When Ba3V2O8 [R-3m] is calculated with DFT (r2SCAN) (remark: without LO-TO splitting), the top zone-centre optical mode is 871 1/cm.
When CaFe2O4-type SrY₂O₄ is calculated with hybrid DFT (HSE06) (remark: without LO-TO splitting), the top zone-centre optical mode is 623 1/cm.
When Ba₅Nb₃O₁₃ [P6₃/m] is calculated with DFT (r2SCAN) (remark: without LO-TO splitting), the top zone-centre optical mode is 838 1/cm.
We ran r2SCANh on SrGa2O4 [P63] (remark: without LO-TO splitting) and found that its top zone-centre optical mode is 822 1/cm.
We ran r2SCANh on Sr₂Zn₃(PO₄)₂(TeO₃)₂ [P2₁/c] (remark: without LO-TO splitting) and found that its top zone-centre optical mode is 1118 1/cm.
We ran HSE06+D3 on HgZnS2 [R3m] (remark: without LO-TO splitting) and found that its top zone-centre optical mode is 343 1/cm.
When Ca₃MoO₆ [P2₁/c] is calculated with DFT (r2SCAN) (remark: without LO-TO splitting), the top zone-centre optical mode is 780 1/cm.
We ran r2SCAN+U on K₃V₃O₈ [P3̄m1] (remark: without LO-TO splitting) and found that its top zone-centre optical mode is 967 1/cm.